First-principles data

Within BLYP, Sc3In2Ga3BAl3N12 in P3 (remark: doubtful: it includes the strain energy of another functional's geometry) is found to have a mixing energy relative to Sc3Ga5BAl3N12 and Sc3In5BAl3N12 in the P31m structure of -11.94 meV atom⁻¹.